Simulation summary

Task: estimate the r2SCAN+U result for Ni3OF5 [P1, triclinic].
Answer: E_above_hull 68 meV per atom and mass density 4.81 g/cm3

Q: What does hybrid DFT (HSE06) give for Pa3UN7 [Cmcm, orthorhombic]?
A: The theoretical E_gap is 2.35 eV.

Q: What does DFT (r2SCAN) give for VRh2Pt [P4/mmm, tetragonal]?
A: The 3d orbital population per V atom (occupied states) is 3.7, the barycentre of the filled part of the V 3d band referenced to the Fermi energy is -2.51 eV, the 4d orbital population per Rh atom (occupied states) is 8.2, the barycentre of the filled part of the Rh 4d band referenced to the Fermi energy is -3.18 eV, the 5d orbital population per Pt atom (occupied states) is 8.8 and the barycentre of the filled part of the Pt 5d band referenced to the Fermi energy is -4.34 eV.

Task: estimate the r2SCAN+rVV10 shifted to the HSE06 gap result for C5H6ClN3O [P2_1/c, monoclinic].
Answer: optical absorption edge at 1 μm⁻¹ (direct transitions only) 4.45 eV, theoretical blueshift of the absorption onset from the bandgap 0.02 eV, optical absorption edge at 10 μm⁻¹ (direct transitions only) 4.50 eV, absorption coefficient at 589 nm from direct transitions 0.00 per μm and maximum theoretical PV efficiency for a 0.5-micrometer-thick absorber (direct absorption only) 0.0 %

Q: What does r2SCAN+U give for Cs3FeO3 [P2_1/c, monoclinic]?
A: The me* is 0.77 mₑ.

Task: estimate the r2SCAN+SOC result for C12H10N2S6 [P-1, triclinic].
Answer: valence-band spin splitting Δv 0.00 meV, VB spin-splitting coefficient α 0.00 eV Å, conduction-band spin splitting Δc 0.00 meV and conduction-band spin-splitting coefficient α 0.00 eV Å

Q: What does DFT (r2SCAN) give for LaRhSi [P4/nmm, tetragonal]?
A: The N(EF) is 0.16 per eV per atom.

Task: estimate the DFT (r2SCAN) result for GdY3V4O16 [C222].
Answer: mean Gd spin moment together with the spin it induces in its surroundings 7 μB